[r2SCAN+rVV10] ferroelectric Pca2_1 Hf0.5Zr0.5O2(001) film sandwiched between Mo(110) electrodes under short-circuit conditions, 8 cation planes thick, ordered alloy, bcc Mo strained to fit the film, abrupt single-domain model, polarization counted from cubic fluorite, with Mo in place of all the outermost cations and 1 O added for each outermost cation at its top interface, polarized away from the top interface, at the interface that the polarization points away from (remark: not checked against measurements; the film became distorted at an interface; the film reconstructed here): 2D density of O(film)···Mo(electrode) close contacts = 32.8 per nm², shortest O(film)–Mo(electrode) distance = 2.03 Å, average O(film)–Mo(electrode) contact distance = 2.15 Å, interfacial density of contacts between film Mo and electrode Mo atoms = 24.0 per nm², shortest interatomic distance between molybdenum in the film and molybdenum in the electrode = 2.69 Å, average Mo(film)–Mo(electrode) contact distance = 3.25 Å